According to DFT-HSE06, Ba2CaMoO6 (space group C2/m) has a calculated widest gap in the density of states around EF of 3.540 eV and a calculated highest occupied to lowest unoccupied eigenvalue gap of 3.540 eV.